Computed values

the reaction of Rh(CH2CHCH2)(CO)2 with PH3 to form Rh(PH2)(CO)2 and CH3CHCH2 in the gas phase was studied in ωB97M-V//ωB97X-D3(BJ) (remark: this method missed its lab check on activation energies), where its enthalpy of the singlet transition state for step 2 of 2 relative to the separated reactants at 298 K equals 82.7 kJ mol⁻¹.
Within r²SCAN, an O atom (bonded to 2 In and 2 Zn; 3.84 Å from the defect) at an O vacancy with one H 2.5 Å away (charge -1; as H on metal; the missing O was bonded to 4 In; the metals nearest to the vacant site are In at 1.9 Å, In at 2.0 Å, In at 2.0 Å, In at 2.4 Å and In at 3.7 Å) in amorphous In-Ga-Zn oxide (In:Ga:Zn = 4:1:1) (remark: not checked against measurements; a learned potential made the glass; the structure isn't a minimum in HSE06; it may ionize in a larger cell; metals trap two of the electrons, and in HSE06 such forms are almost never as stable as charge +1; includes a lasting rearrangement of the glass; without the cell's charged background, about 0.2 eV higher per unit of positive charge; with the core hole its sign may differ) is found to have an initial-state O 1s binding energy relative to the average for oxygen in the defect-free film of -0.01 eV and an initial-state chemical shift of the O 1s XPS binding energy from the same atom's defect-free value of -0.17 eV.